DFT results

HfTaCN (Pmma, orthorhombic) was studied in PBEsol, where its density of states within about 0.2 eV of the Fermi energy equals 0.275 states/eV per atom.